According to DFT-HSE06, Ca3Na6P4S16 (R3m) has a calculated VBM–CBM gap of 3.45 eV.

According to DFT-r2SCAN, IrK2Cs2O4 (C2/m) has an atomic volume of 21.7 Å^3/atom.

At the DFT-HSE06 level, Co2PdSi2 (P4/mbm) shows a largest sphere-integrated Co moment magnitude of 0.89 μB.

At the DFT-r2SCAN level, Zn3NiSr (Cmcm) shows a DOS(E_F) of 0.47 per eV per atom.

At the DFT-r2SCAN level, CdHg2Ti (P4/mmm) shows an average Bader charge of Ti of 1.26 e, an average Bader charge of Hg of -0.68 e and an average Bader charge of Cd of 0.10 e.

According to DFT-r2SCAN, Sn12YSr3 (P4/mmm) has a C11 of 75.2 GPa, a C12 of 35.5 GPa, a C13 of 35.0 GPa, a C33 of 77.5 GPa, a C44 of 32.4 GPa and a C66 of 29.5 GPa.

According to DFT-r2SCAN, CrHfSi (P4/nmm) has a DOS(E_F) of 0.40 per eV per atom.

At the r²SCAN+rVV10 level, Np3CeRb3S8 (R-3m) shows a cerium site moment of 0.78 μB and a neptunium site moment of 3.48 μB.

According to DFT-r2SCAN, Zn9Cu2Zr (P6/mmm) has an average Bader charge of Zr of 1.12 e, an average Bader charge of Cu of -0.30 e and an average Bader charge of Zn of -0.06 e.

At the r²SCAN+rVV10 level, C15H13Cl2N3O5 (Cc) shows an average atomic basin volume of carbon from Bader analysis of 8.5 Å3, an average atomic basin volume of hydrogen from Bader analysis of 5.8 Å3, an average atomic basin volume of oxygen from Bader analysis of 16.3 Å3, an average atomic basin volume of nitrogen from Bader analysis of 9.9 Å3 and an average atomic basin volume of chlorine from Bader analysis of 29.7 Å3.

According to r²SCAN+rVV10, LiPdCl4 (P-1) has a Pd–Cl nearest-neighbor distance of 2.33 Å and a Li–Cl nearest-neighbor distance of 2.50 Å.

According to r²SCAN shifted to the HSE06 gap, Ba2Cm(BO3)2Cl (P2_1/m) has a n_∞ of 1.76, an electronic contribution to the dielectric constant of 3.08, a refractive index at 589 nm of 1.78, a birefringence Δn at long wavelengths of 0.062, a refractive-index anisotropy at 589 nm of 0.065 and a constringence of 54.